Calculated properties

An Ir-on-Cd substitution in hawleyite (CdS) was studied in HSE06 (remark: spin-orbit coupling matters here, and is left out; less sure for a partly filled d or f shell), where its transition level ε(+2/+1) measured from the VBM equals 0.51 eV, its transition level ε(+2/+1) measured down from the CBM equals 1.60 eV, its transition level ε(+1/0) measured from the VBM equals 0.99 eV and its transition level ε(+1/0) measured down from the CBM equals 1.12 eV.
Within r2SCAN, a near-interface Ga dangling bond with three N back-bonds at SiO2 on both polar faces of GaN (0.7 Å into the GaN from interface 1, the Ga face, (0001), of GaN against SiO2, total charge 0, reaction: among the atoms of Ga-H + HCl, a step that breaks Ga-H and O-H and forms Ga-Cl and H-H) (remark: one path at one site in one model; not checked against measurements) is found to have an energy of the reaction's starting structure, taking the isolated uncharged passivated site plus HCl in vacuum as zero of -0.43 eV and a FS energy vs. lone neutral passivated center and HCl(g) of -0.57 eV.
diffusion of the interstitial O along the coincidence interface of NiAl(110) with Ta-terminated WC-type TaN(0001) (13:20 heterointerface supercell, azimuthal angle 16.1°, misfit strain of 1.5% and -0.6% accommodated in TaN) was studied in PBEsol (remark: the same calculation in r2SCAN missed its lab check; an idealized interface), where its migration barrier along [001] equals 1.90 eV, its migration barrier along [1-10] equals 1.90 eV, its lowest activation energy for migration along the boundary minus that in the bulk equals 1.75 eV and its migration barrier in the easiest direction minus the bulk's, plus the segregation energy equals -0.73 eV.
Within r2SCAN, a K substitutional in diamond cubic Si (#227) (charge state 0, 1 unpaired spin, K displaced from the lattice site) is found to have a K displacement from the ideal lattice site of 1.00 Å.
Within HSE06, C on N's site next to Mg on Al's site in wurtzite AlN (P63mc) (charge +1, spin 1/2, about C1 symmetry, nucleus: Al with 4 N at 1.87 to 1.96 Å, 2.91 Å from the atom with the most spin) (remark: this charge is never the stable one; the isotropic part lacks core polarization) is found to have a principal ²⁷Al hyperfine coupling of smallest magnitude of 34.3 MHz, an intermediate-magnitude principal value of the ²⁷Al hyperfine tensor of 35.1 MHz and a largest-magnitude principal component of A(²⁷Al) of 46.1 MHz.
A Si atom (bonded to 1 H at 1.48 Å, 1 N at 1.81 Å and 2 C at 1.82 to 1.92 Å; 5.7 Å from the defect's centre; 0.7 Å into the 4H-SiC from the interface) at interstitial H (charge -1; 2.4 Å into the amorphous SiO2 from the interface) in a stack of 4H-SiC(11-20) surface covered with nitrided SiO2 was studied in HSE06 ΔSCF (remark: atoms' shifts narrowly missed their lab check; one small model of the interface; the frozen core made Si's shifts 12% too large in test molecules), where its ΔBE(Si 2p) vs. the interior average of defect-free 4H-SiC equals -0.54 eV.
Within one-shot HSE06 on r2SCAN+rVV10 orbitals and geometries, a free-standing (101) film of 8 cation layers cut from polar orthorhombic (Pca21) HfO2 (polar axis c, with 2 × (OH⁻ added on the positive face and H⁺ added on the negative face) per 36 Å² cell) (remark: not checked against measurements; includes the effect of the field from its faces' net charge; the bare film is only metastable) is found to have a total-energy change per pair of compensating surface charges, relative to the bare film, with H2O consumed (negative if favored) of -1.881 eV.
Within DD-r2SCAN, interstitial O in monoclinic ZrO2 (P21/c) (net spin 1 μB at charge +1 and 0 μB at charge 0) (remark: one charge is never the lowest (negative U); one vibration describes it poorly; from an extrapolated curve; such values missed their lab check) is found to have an electron–phonon coupling strength (Huang–Rhys factor) in charge state +1, from the geometry of charge state 0 of 45.
one H2 molecule on free-standing monolayer 1H-MoS2 with a vacancy of one Mo and three of its S neighbours (cut from the upper face) was studied in rev-vdW-DF2 on r2SCAN+rVV10 geometries (remark: r2SCAN+rVV10 missed its lab check on the few such cases measured; the defect has reconstructed, with an atom moved to another site), where its physisorption energy on the upper side, negative if bound equals -0.067 eV.
polar orthorhombic HfO2 (No. 29) with La on 6.25% of cation sites, filling adjacent cation planes perpendicular to the b axis one after another, and compensating vacancies on 1.56% of O sites (mechanically free, Hf30La2O63 cell, homogeneous polarization reversal along the pathway through the tetragonal polymorph) was studied in HSE06 on r2SCAN+rVV10 geometries (remark: not checked against measurements; the tetragonal structure is distorted), where its polarization switching barrier equals 66.0 meV per formula unit.
Within rev-vdW-DF2, an ordered monolayer of the phosphonic acid C10H6F17O3P (R-PO(OH)2 → RPO3H* + ½ H2, R = 1H,1H,2H,2H-perfluorodecyl) on bare (110)-oriented tantalum surface (areal density 3.26 nm⁻², 1-molecule supercell) is found to have an average number of molecule–surface bonds of 4 per molecule.
A Zn atom (bonded to 4 O; 3.89 Å from the defect) at an O vacancy (charge 0; the missing O was bonded to 1 In, 1 Ga and 2 Zn; nearest metals Zn at 1.6 Å, Zn at 1.6 Å, In at 2.0 Å, Ga at 2.3 Å and Zn at 3.3 Å) in amorphous In-Ga-Zn oxide (In:Ga:Zn = 2:1:3) was studied in LAK on r2SCAN geometries (remark: such values missed their lab check; a learned potential made the glass), where its ⁶⁷Zn NMR quadrupolar coupling parameter C_Q equals 16.5 MHz.
Within transition-state theory on r2SCAN+rVV10, the reaction O-AlMe2* + H2 → O-AlHMe* + CH4 (co-reactant's ligand exchange; following O-H* + AlMe3 → O-AlMe2* + CH4; the grafted Al is bonded to one O and one OH of the surface) on α-cristobalite SiO2(101) surface with 4.9 single silanol groups/nm² (1.63 nm² supercell) (remark: this method missed its lab check on barriers) is found to have a log_10 r for barrier crossing from the gas phase (r in s⁻¹ per unoccupied site, p = 1 Torr, T = 100 °C) of -17.5, a log_10 r for barrier crossing from the gas phase (r in s⁻¹ per unoccupied site, p = 1 Torr, T = 200 °C) of -12.8, a log_10 r for barrier crossing from the gas phase (r in s⁻¹ per unoccupied site, p = 1 Torr, T = 300 °C) of -9.7 and a log_10 r for barrier crossing from the gas phase (r in s⁻¹ per unoccupied site, p = 1 Torr, T = 400 °C) of -7.5.
the reaction H2O* + O* → 2 OH* on Rh(100) was studied in RPBE//rev-vdW-DF2 (remark: not checked against measurements), where its energy of reaction with all species adsorbed separately equals -0.29 eV.
Within CCSD(T)//ωB97X-D3(BJ), the gas-phase ligand exchange WOF4 + SiH(CH3)3 → WH(O)F3 + SiF(CH3)3 (remark: not checked against measurements) is found to have a ΔH_rxn at 298 K of -23.4 kJ/mol.
Within r2SCAN, the S-vacancy pair (S_N–V_N) in wurtzite GaN (ground-state configuration in each charge state) (remark: the pair may not be bound; not checked against measurements) is found to have a V_rel (q = +2, E_F = VBM) of 12.8 Å³, a relaxation volume (charge state +2, electron reservoir at the CBM) of 24.3 Å³, a strain derivative of the defect formation energy, dE_f/dε, for biaxial tension in the (001) plane, q = +2, E_F at the VBM of -266 meV/%, a strain derivative of the defect formation energy for uniaxial stress along [100] (tensile strain positive), charge state +2, E_F at the VBM, minimum over defect orientations of -114 meV/% and a max ∂E_form/∂ε for [100] uniaxial stress, tension positive, maximum taken over orientations, charge state q = +2, ε_F = VBM of -69 meV/%.
a single Co adatom on Al(111) with Si in a quarter of its top layer was studied in r2SCAN+rVV10 (remark: the adatom is metastable, as it's lower once it enters or rearranges the surface; it's partly embedded in the top layer; the added element's arrangement is assumed), where its energy change when the adatom swaps with a surface atom equals -1.349 eV.
an Ga atom dissolved interstitially in amorphous La2Si2O7 (cell average, taking the minimum-energy configuration from each cell) was studied in r2SCAN (remark: not checked against measurements; a learned potential made the glass), where its transition level ε(+3/+1) measured from the VBM equals 2.84 eV and its transition level ε(+1/0) measured from the VBM equals 3.85 eV.
Within harmonic transition-state theory on r2SCAN+rVV10//rev-vdW-DF2, the loss of one H atom from adsorbed CH3N(CH3)CH(O)CHN(CH3)CH3 to the Co(0001) surface, leaving CH3N(CH2)CHCH(O)N(CH3)CH3* and H* (remark: the same calculation in rev-vdW-DF2 missed its lab check on barriers) is found to have a log₁₀ of the forward rate constant k_f (s⁻¹) at 200 °C of 3.3, a log₁₀ of the forward rate constant k_f (s⁻¹) at 300 °C of 5.0, a log₁₀ of the forward rate constant k_f (s⁻¹) at 400 °C of 6.2 and a log10 of the backward rate constant in site⁻¹ s⁻¹ at 300 °C and unit coverages of 3.0.
Within r2SCAN, a Zn atom (bonded to 4 O; 3.52 Å from the defect) at an O vacancy with one H 2.3 Å away (charge -1; as H on metal; the missing O was bonded to 2 Ga and 1 Zn; the metals nearest to the vacant site are Ga at 1.6 Å, Ga at 1.8 Å, Zn at 2.5 Å, Zn at 2.9 Å and Zn at 3.3 Å) in amorphous Ga-Zn-O with Ga:Zn = 1:5 (remark: not checked against measurements; a learned potential made the glass; metals trap two of the electrons, and in HSE06 such forms are almost never as stable as charge +1; without the cell's charged background, about 0.2 eV higher per unit of positive charge; with the core hole its sign may differ) is found to have a Zn 1s binding energy shift in the initial-state approximation, relative to the Zn mean in the pristine film of -0.23 eV and an initial-state ΔBE(Zn 1s) vs. the same atom without the defect of -0.15 eV.
Within DD-PBE0 on HSE06 geometries, the La-vacancy pair (La_Hf–V_O) in ordered Hf0.5Zr0.5O2 (#7) (polar orthorhombic phase, Hf and Zr in alternate (001) planes, charge +2, spin 1/2, on the O site with 2 Hf and 1 Zr at a mean 2.11 Å, about C1 symmetry, nucleus: Hf with 7 O at 2.01 to 2.24 Å, 2.2 Å from the atom with the most spin) (remark: the defect's images may have set the spin's place; the isotropic part lacks core polarization) is found to have an isotropic hyperfine coupling constant of ¹⁷⁷Hf of -21.3 MHz and a ¹⁷⁷Hf dipolar HFC A_dip (A∥ = A_iso + 2A_dip) of -0.76 MHz.
Within r2SCAN with a full core hole, an O atom (neighbours Ga at 1.81 Å (which has 4 O), Ga at 1.84 Å (4 O), Ga at 1.95 Å (4 O)) in Ga2O3 (amorphous) (quenched sample no. 7, free of defects, convolved with a 1 eV broadening function, energies calibrated on the observed peak of ZnO) (remark: not checked against measurements; a learned potential made the glass) is found to have an absolute height of the 1st of 3 peaks in the oxygen K-edge absorption spectrum of 1.07 Mb, an absolute height of the 2nd of 3 peaks in the oxygen K-edge absorption spectrum of 1.09 Mb and an O K-edge XANES peak cross-section (peak 3 of 3) of 1.05 Mb.
An O atom (bonded to 1 Ga and 3 Zn; 2.83 Å from the defect) at an O vacancy holding one H (charge -1; as H on metal; the missing O was bonded to 2 Ga and 2 Zn; nearest metals Ga at 1.8 Å, Zn at 2.2 Å, Ga at 2.4 Å, Zn at 3.3 Å and Ga at 3.6 Å) in amorphous oxide with a metal composition of In:Ga:Zn = 1:3:2 was studied in HSE06 on r2SCAN geometries (remark: such values missed their lab check; a learned potential made the glass; metals trap two of the electrons, and in HSE06 such forms are almost never as stable as charge +1), where its oxygen-17 quadrupolar coupling C_Q equals 2.62 MHz.
the aqueous cleavage of the Si-N bond of SiF3-NHSi(CH3)3 (a cluster model of SiCN) by HF (3 further explicit waters, etchant at 1 mol/L, associative path) was studied in PBE0-D3(BJ)/SMD//B3LYP-D4 (remark: this method missed its lab check), where its reactant-complex free energy at 25 °C, referenced to the free reactants equals 28.0 kJ/mol, its G_rel of the 1st TS (Si–F formation with 2-fold H transfer, 25 °C, separated reactants as reference) equals 35.8 kJ/mol, its relative free energy ΔG of the adduct IM1 at 25 °C (separated reactants taken as zero) equals 9.4 kJ/mol, its Gibbs free energy change from the separated reactants to the second intermediate, an adduct, at 25 °C equals -22.5 kJ/mol, its TS3 free energy referenced to the free reactants (Si-O bond making, 25 °C) equals -7.3 kJ/mol and its free energy of adduct intermediate IM3 with respect to the isolated reactants at 25 °C equals -43.8 kJ/mol.
An O atom (bonded to 3 In; to 4 In without the defect; 1.86 Å from the defect) at an O vacancy (charge +2; the missing O was bonded to 4 In; nearest metals In at 2.0 Å, In at 2.3 Å, In at 2.3 Å, In at 2.4 Å and Ga at 3.8 Å) in amorphous In-Ga-Zn oxide (In:Ga:Zn = 2:3:1) was studied in r2SCAN (remark: such values missed their lab check; a learned potential made the glass; includes a lasting rearrangement of the glass), where its oxygen-17 quadrupolar coupling C_Q equals 6.31 MHz and its EFG asymmetry parameter η equals 0.24.
Within r2SCAN+rVV10, a short-circuited Ru(0001)/Hf0.5Zr0.5O2(111)/Ru(0001) capacitor with a polar Pca2_1 film (6 cation planes thick, ordered alloy, hcp Ru strained to fit the film, abrupt single-domain model, polarization counted from cubic fluorite, with Zr in place of all the outermost cations at its top interface) (remark: not checked against measurements) is found to have a difference in electron barrier height averaged over both contacts (upward minus downward polarisation) of 0.04 eV, an energy difference between polarization states (up minus down) of -0.03 J/m² and a V_top for equally stable P↑ and P↓ states (first order) of 0.05 V.
Within r2SCAN+rVV10, a 4-atom tin cluster supported on the bare (10-10) surface of wurtzite ZnO (most favorable lying-down configuration) is found to have a min. d(Sn–Sn), intracluster of 2.86 Å, a distance to the nearest surface O atom of 2.20 Å, an overall charge state of the cluster from Bader charge analysis of 1.17 e, a net spin magnetisation of the cluster by Hirshfeld partitioning of 0.0 μB and an adhesion energy of the cluster to the support, without cluster relaxation energy (positive = attractive) of 5.66 eV.
The etch step (*NH)(*O)Si(OH)2 + H2O(g) → (*NH)Si(OH)3 + *OH (H2O breaking the Si-O back bond; once the site has reacted with 1 H2O) on a-Si2N2O slab carrying 1.7 NH2, 3.4 OH and 3.4 NH per nm² of surface (Si site with initial Si-O bond lengths of 1.62, 1.63 and 1.66 Å and Si-N of 1.71 Å, cleavage of the 1.66 Å bond, 1.18 nm² surface cell) was studied in HSE06-D3(BJ)//r2SCAN+rVV10 (remark: not checked against measurements; its edge-sharing tetrahedra may be unusually reactive; one patch of a glass that a learned potential made; one site of one small amorphous model; the surface is metastable, as it has a lower form), where its product energy minus the sum of the isolated reactant energies equals 0.26 eV.
An O atom (bonded to 2 In and 1 Ga; 3.10 Å from the defect) at an O vacancy holding one H (charge -1; as H on metal; the missing O was bonded to 2 In and 1 Ga; nearest metals Ga at 1.5 Å, In at 1.8 Å, In at 2.3 Å, Ga at 3.0 Å and Ga at 3.3 Å) in amorphous In-Ga-O with In:Ga = 1:1 was studied in r2SCAN (remark: such values missed their lab check; a learned potential made the glass; it may ionize in a larger cell; metals trap two of the electrons, and in HSE06 such forms are almost never as stable as charge +1), where its oxygen-17 quadrupolar coupling C_Q equals 5.50 MHz and its EFG asymmetry parameter η equals 0.24.
O interstitial near SiO2 on both polar faces of Al0.25Ga0.75N (5.1 Å into the Al0.25Ga0.75N from interface 2, the N face, (000-1), of Al0.25Ga0.75N against SiO2, bonded to 2 Al + 2 Ga at charge +2, bonded to 3 Al at charge -2) was studied in HISS (remark: one site in one model; a metastable level in HSE06; the same calculation in HSE06 missed its lab check), where its (0/-1) charge transition level above the VBM of Al0.25Ga0.75N equals 3.61 eV.
Within PBEsol, the band of the O-H stretch of OH bonded to Ga and In (one mode per cell) at the reacting site after the step O-H* + O-AlCl2* → (O)2AlCl* + HCl (earlier: AlCl3 monomer binds at O-H and loses Cl as HCl) on amorphous InGaZnO4 with 6.9 OH per nm² (1.2 nm² cell) (remark: one small patch, and a learned potential made the glass; other bonds also changed, which the equation doesn't show; the product may have lower forms) is found to have an average length of the stretching bonds of 0.973 Å.
the hydrogen–oxygen-vacancy complex in the vicinity of the Ge(001)–Al2O3 interface (in amorphous Al2O3, 0.4 Å from interface 1, where the upper (001) face of Ge meets Al2O3) was studied in r2SCAN (remark: one site in one model; includes a wider rearrangement of the stack; not checked against measurements), where its energy change on passivation, with atoms exchanged with H2 molecules and the Fermi level at the centre of the germanium band gap (negative if energy is released) equals -0.88 eV.